* non-crystalline Al<sub>0.62</sub>Hf<sub>0.24</sub>Mg<sub>0.14</sub>O<sub>1.55</sub>: r²SCAN+rVV10 (remark: a learned potential made the glass) material density 5.06 g/cm³
* melt-quenched amorphous (HfO$_{2}$)$_{0.684}$(Al$_{2}$O$_{3}$)$_{0.316}$: r²SCAN+rVV10 (remark: a learned potential made the glass) material density 7.002 g/cm³, elastic modulus 158.380 GPa, ⟨CN_cation⟩ 5.614, mean nearest-neighbour bond distance 1.989 angstrom, energy of formation from the elements -3.506 eV atom⁻¹
* non-crystalline S<sub>0.79</sub>Ge<sub>0.21</sub>: r²SCAN+rVV10 (remark: a learned potential made the glass) material density 2.438 g/cm³, elastic modulus 10.398 GPa, average number of nearest neighbors per atom 2.420, mean nearest-neighbour bond distance 2.183 angstrom, energy of formation from the elements -0.154 eV atom⁻¹
* non-crystalline Se<sub>0.5</sub>Te<sub>0.32</sub>Ge<sub>0.18</sub>: r²SCAN+rVV10 (remark: a learned potential made the glass) material density 4.74 g/cm³
* non-crystalline Te<sub>0.51</sub>Sb<sub>0.18</sub>Se<sub>0.17</sub>Ge<sub>0.14</sub>: r²SCAN+rVV10 (remark: a learned potential made the glass) material density 5.43 g/cm³
* non-crystalline Mg<sub>0.46</sub>Si<sub>0.29</sub>Al<sub>0.14</sub>Ta<sub>0.11</sub>O<sub>1.52</sub>: a learned potential mass density ρ<sub>m</sub> 3.553 g/cm³, total atomic number density 80.122 atoms/nm³, ⟨CN_cation⟩ 4.635
* non-crystalline Sn<sub>0.75</sub>Al<sub>0.17</sub>In<sub>0.08</sub>O<sub>1.88</sub>: r²SCAN+rVV10 (remark: a learned potential made the glass) material density 6.14 g/cm³
* a-Fe<sub>0.68</sub>B<sub>0.21</sub>Co<sub>0.11</sub>: DFT-r2SCAN (remark: a learned potential made the glass) material density 7.44 g/cm³
* non-crystalline silicon strontium oxynitride (Si<sub>0.86</sub>Sr<sub>0.14</sub>O<sub>0.398</sub>N<sub>0.975</sub>): r²SCAN+rVV10 (remark: a learned potential made the glass) material density 3.139 g/cm³, elastic modulus 157.097 GPa, ⟨CN_cation⟩ 4.360, mean nearest-neighbour bond distance 1.918 angstrom, energy of formation from the elements -1.633 eV atom⁻¹
* non-crystalline Ge<sub>0.5</sub>Se<sub>0.24</sub>As<sub>0.17</sub>S<sub>0.09</sub>: r²SCAN+rVV10 (remark: a learned potential made the glass) material density 4.63 g/cm³
* non-crystalline Se<sub>0.3</sub>As<sub>0.29</sub>Ag<sub>0.22</sub>Ge<sub>0.19</sub>: r²SCAN+rVV10 (remark: a learned potential made the glass) material density 5.81 g/cm³
* non-crystalline Se<sub>0.61</sub>Sb<sub>0.32</sub>Ge<sub>0.07</sub>: r²SCAN+rVV10 (remark: a learned potential made the glass) material density 5.01 g/cm³
* non-crystalline Al<sub>0.45</sub>Ti<sub>0.21</sub>Zr<sub>0.21</sub>Hf<sub>0.13</sub>O<sub>1.77</sub>: r²SCAN+rVV10 (remark: a learned potential made the glass) material density 4.915 g/cm³, elastic modulus 149.504 GPa, ⟨CN_cation⟩ 5.523, mean nearest-neighbour bond distance 1.968 angstrom, energy of formation from the elements -3.413 eV atom⁻¹
* a-Fe<sub>0.52</sub>Cr<sub>0.25</sub>B<sub>0.23</sub>: DFT-r2SCAN (remark: a learned potential made the glass) material density 7.013 g/cm³, average number of nearest neighbors per atom 12.17, mean nearest-neighbour bond distance 2.473 angstrom, energy of formation from the elements 0.118 eV atom⁻¹
* non-crystalline Zr<sub>0.41</sub>Si<sub>0.26</sub>Al<sub>0.23</sub>Hf<sub>0.1</sub>O<sub>1.89</sub>: r²SCAN+rVV10 (remark: a learned potential made the glass) material density 4.557 g/cm³, elastic modulus 110.874 GPa, ⟨CN_cation⟩ 5.298, mean nearest-neighbour bond distance 1.967 angstrom, energy of formation from the elements -3.352 eV atom⁻¹
* non-crystalline silicon calcium oxynitride (Si<sub>0.75</sub>Ca<sub>0.25</sub>O<sub>1.317</sub>N<sub>0.289</sub>): r²SCAN+rVV10 (remark: a learned potential made the glass) material density 2.69 g/cm³
* non-crystalline Al<sub>0.39</sub>Si<sub>0.36</sub>Sr<sub>0.25</sub>O<sub>1.55</sub>: a learned potential mass density ρ<sub>m</sub> 3.082 g/cm³, total atomic number density 70.357 atoms/nm³, ⟨CN_cation⟩ 4.804
* non-crystalline Te<sub>0.43</sub>Ge<sub>0.3</sub>Se<sub>0.27</sub>: r²SCAN+rVV10 (remark: a learned potential made the glass) material density 4.972 g/cm³, elastic modulus 19.274 GPa, average number of nearest neighbors per atom 2.660, mean nearest-neighbour bond distance 2.556 angstrom, energy of formation from the elements -0.039 eV atom⁻¹
* non-crystalline Zr<sub>0.69</sub>Si<sub>0.31</sub>O<sub>x</sub>: r²SCAN+rVV10 (remark: a learned potential made the glass) material density 4.539 g/cm³, elastic modulus 109.538 GPa, ⟨CN_cation⟩ 5.665, mean nearest-neighbour bond distance 2.020 angstrom, energy of formation from the elements -3.417 eV atom⁻¹
* non-crystalline Zn<sub>0.3</sub>Sn<sub>0.27</sub>Al<sub>0.22</sub>Ga<sub>0.21</sub>O<sub>1.48</sub>: r²SCAN+rVV10 (remark: a learned potential made the glass) material density 5.429 g/cm³, elastic modulus 119.400 GPa, ⟨CN_cation⟩ 4.914, mean nearest-neighbour bond distance 1.964 angstrom, energy of formation from the elements -2.087 eV atom⁻¹
* non-crystalline In<sub>0.92</sub>Mg<sub>0.08</sub>O<sub>x</sub>: r²SCAN+rVV10 (remark: a learned potential made the glass) material density 6.71 g/cm³
* non-crystalline Ti<sub>0.78</sub>Ba<sub>0.22</sub>O<sub>x</sub>: r²SCAN+rVV10 (remark: a learned potential made the glass) material density 4.341 g/cm³, elastic modulus 93.480 GPa, ⟨CN_cation⟩ 6.250, mean nearest-neighbour bond distance 2.211 angstrom, energy of formation from the elements -3.359 eV atom⁻¹
* non-crystalline Sb<sub>0.4</sub>S<sub>0.32</sub>Se<sub>0.28</sub>: r²SCAN+rVV10 (remark: a learned potential made the glass) material density 4.62 g/cm³
* non-crystalline Sb<sub>0.55</sub>Te<sub>0.32</sub>Ge<sub>0.13</sub>: r²SCAN+rVV10 (remark: a learned potential made the glass) material density 5.930 g/cm³, elastic modulus 27.091 GPa, average number of nearest neighbors per atom 2.943, mean nearest-neighbour bond distance 2.837 angstrom, energy of formation from the elements 0.081 eV atom⁻¹
* amorphous Zr76Sc24 oxide: r²SCAN+rVV10 (remark: a learned potential made the glass) material density 5.202 g/cm³, elastic modulus 144.071 GPa, ⟨CN_cation⟩ 6.407, mean nearest-neighbour bond distance 2.129 angstrom, energy of formation from the elements -3.698 eV atom⁻¹
* amorphous Al55Ti30Y15 oxide: r²SCAN+rVV10 (remark: a learned potential made the glass) material density 3.79 g/cm³
* amorphous Co71Hf20Zr9: DFT-r2SCAN (remark: a learned potential made the glass) material density 10.3 g/cm³
* non-crystalline Zr<sub>0.33</sub>Ti<sub>0.3</sub>Hf<sub>0.23</sub>Al<sub>0.14</sub>O<sub>1.93</sub>: r²SCAN+rVV10 (remark: a learned potential made the glass) material density 5.70 g/cm³
* non-crystalline Te<sub>0.51</sub>Se<sub>0.28</sub>Ge<sub>0.21</sub>: r²SCAN+rVV10 (remark: a learned potential made the glass) material density 5.01 g/cm³
* a-Fe<sub>0.56</sub>Ni<sub>0.2</sub>B<sub>0.13</sub>P<sub>0.11</sub>: DFT-r2SCAN (remark: a learned potential made the glass) material density 7.369 g/cm³, average number of nearest neighbors per atom 12.045, mean nearest-neighbour bond distance 2.476 angstrom, energy of formation from the elements -0.093 eV atom⁻¹
* non-crystalline Hf<sub>0.64</sub>Si<sub>0.24</sub>Ta<sub>0.12</sub>O<sub>2.06</sub>: r²SCAN+rVV10 (remark: a learned potential made the glass) material density 7.529 g/cm³, elastic modulus 121.312 GPa, ⟨CN_cation⟩ 5.690, mean nearest-neighbour bond distance 2.010 angstrom, energy of formation from the elements -3.431 eV atom⁻¹
* amorphous Ni78P14W8: DFT-r2SCAN (remark: a learned potential made the glass) material density 9.67 g/cm³